First-principles data

We ran r²SCAN on intermetallic Mn₂RhPt in Pmmm and found that its V/N is 14 A^3/atom. When nickel scandium selenide (NiScSe) in Pnma is calculated with r²SCAN+rVV10 (remark: the magnetic order is undecided), the largest site-resolved magnetic moment is 0.09 Bohr magnetons, the magnetization is 0.05 T, the spin polarization ratio at the Fermi energy (absolute value) is 1 % and the energy of the lowest non-ferromagnetic order relative to the ferromagnetic state is 0.0 meV per magnetic atom. We ran r²SCAN on Ba₂Sb₂Te₅ (10-1) in P2₁/c and found that its specific surface energy is 0.3 J/m^2. When ScPtGe₂As₅ in P3m1 is calculated with r²SCAN+rVV10, the V/N is 22 A^3/atom. We ran r²SCAN+U on Sr₂LaMnGeF₅ in P6₃mc and found that its calculated electronic band gap is 1.1 eV. We ran GGA-PBEsol on cobalt nickel carbide (Co₃Ni₃C) in P31m and found that its V/N is 10 A^3/atom. When magnesium nickel zirconium oxide (MgNiZrO₄) in P2/c is calculated with r²SCAN+U, the formation energy is -2.8 eV per atom. When ZnCr₂O₂(PO₄)₂ in P2₁/c is calculated with r²SCAN+U, the calculated density is 3.99 g/cc and the energy relative to the most stable decomposition products is 44 meV/atom.